Calculated properties

DFT-LDA gives Cs2TcF6 (P-3m1) (remark: doubtful: the average over energy may be far from the value at the Fermi level itself, and can even change the other way) a DOS within ~0.2 eV of E_F of 1.813 states/eV per atom.